Computed values

We ran r2SCAN + T-matrix and Boltzmann transport on a Ni interstitial defect (Niᵢ) in 4H-silicon carbide (4H polytype, charge +1, 1 unpaired electron, no free-carrier scattering, direction-averaged) (remark: this method missed its lab check on dopants that give free carriers; the defect's scattering is probably a little low; leaves out scattering by the defect's spin or reorientation; rough, as its electronic state depends on the k-points) and found that its defect concentration at which κ_latt(300 K) is 10% below its defect-free value is 2.4e+18 cm⁻³ and its defect concentration at which κ_latt(300 K) is 50% below its defect-free value is 4.4e+19 cm⁻³.